At the HSE06 level, a pair made of an Al-on-Ga substitution and a C-on-O substitution in β-gallium oxide (C2/m) (remark: Al_Ga–C_O(+4) has rearranged away from the named sites; shallow levels aren't counted) shows a highest stable charge of 4 e.
According to HSE06, a pair made of an Al-on-Ge substitution and a Hf-on-Ge substitution in α-quartz germanium dioxide (remark: the host may rearrange around Al_Ge–Hf_Ge(+1); shallow levels aren't counted) has a highest stable charge of 1 e.
According to HSE06, a pair made of a Be-on-Ga substitution and a Zn-on-Ga substitution in wurtzite gallium nitride (P6₃mc) (remark: the host may rearrange around Be_Ga–Zn_Ga(+1); shallow levels aren't counted) has a highest stable charge of 1 e.
At the HSE06 level, Lu on Hf's site next to Sr on Hf's site in monoclinic HfO2 (P21/c) (remark: the host may rearrange around Lu_Hf–Sr_Hf(+2); shallow levels aren't counted) shows a highest stable charge of 2 e.
According to HSE06, Bi on Si's site next to interstitial Ni in diamond cubic Si (Fd-3m) (remark: shallow levels aren't counted) has a highest stable charge of 1 e and a lowest stable charge of 0 e.
According to HSE06, a pair made of a B-on-C substitution and a B-on-Si substitution in 3C-silicon carbide (F4̄3m) (remark: shallow levels aren't counted) has a highest stable charge of 1 e and a lowest stable charge of -2 e.
At the HSE06 level, Sc on Ce's site next to a vacancy of O in ceria (CeO2) (Fm-3m) (remark: shallow levels aren't counted) shows a highest stable charge of 2 e.
According to HSE06, a pair made of an As-on-Si substitution and a Zr-on-Si substitution in quartz (silica) (P3₂21) (remark: shallow levels aren't counted) has a highest stable charge of 1 e.